Calculated properties

Task: estimate the optB86b-vdW result for AlCl2F (Immm).
Answer: net magnetic moment 0.00 μB per atom

Q: What does PBE give for orthorhombic CuK₃Ge₄ (#59)?
A: The net magnetic moment is 0.00 μB per atom.

Task: estimate the r2SCAN result for orthorhombic SnV₂TiH₂ (#40).
Answer: net magnetic moment 0.00 μB per atom

Q: What does r²SCAN+U give for Rb2CrBr4 (P4/mmm)?
A: The net magnetic moment is 0.00 μB per atom.

Q: What does PBE give for orthorhombic Li₇Ge₂ (#65)?
A: The net magnetic moment is 0.00 μB per atom.

Task: estimate the r²SCAN+U+rVV10 result for monoclinic Co(OH)₃·H₂O (#4).
Answer: net magnetic moment 0.00 μB per atom

Task: estimate the r²SCAN+rVV10 result for trigonal RhPt₂RbS₆ (#162).
Answer: net magnetic moment 0.00 μB per atom

Task: estimate the r2SCAN result for cubic NaRb₂AsF₆ (#225).
Answer: net magnetic moment 0.00 μB per atom

Task: estimate the r2SCAN result for CaPt2Ge2 (P4/nmm).
Answer: net magnetic moment 0.00 μB per atom

Task: estimate the r²SCAN+U result for tetragonal FeBiO₄ (#109).
Answer: net magnetic moment 0.00 μB per atom

Q: What does r2SCAN give for tetragonal Ga₃Au₃Ca₂Ge₂ (#115)?
A: The net magnetic moment is 0.00 μB per atom.

Task: estimate the r²SCAN+rVV10 result for rhombohedral Be₃CuS₄ (#160).
Answer: net magnetic moment 0.00 μB per atom

Task: estimate the r2SCAN result for tetragonal Lu₂ZrO₈Se (#121).
Answer: net magnetic moment 0.00 μB per atom

Q: What does r²SCAN+rVV10 give for monoclinic PdRb₄C₁₆Cl₆ (#8)?
A: The net magnetic moment is 0.00 μB per atom.

Task: estimate the r2SCAN result for orthorhombic NaFeC₂N₄ (#58).
Answer: net magnetic moment 0.00 μB per atom

Task: estimate the PBE result for tetragonal Ti₂CrO₆ (#136).
Answer: net magnetic moment 0.22 μB per atom